Simulation summary

Be3Al2Si3As8 [P-4, no. 81], substitutional gallium impurity at the silicon site (Ga_Si) / a hydrogen-like model (on r2SCAN's band mass) (remark: a hydrogen-like estimate) / EA − EV for Ga: 0.07 eV / deepest defect level measured from the nearest band edge: 0.07 eV